formula & symmetry & system & method & lowest optical phonon at the zone centre (negative if imaginary) [cm⁻¹] \\
\hline
ZrPtS$_3$Te & P3m1 & biaxially strained by +1% in the (0001) plane & r2SCAN+D3(BJ) & 28.43 \\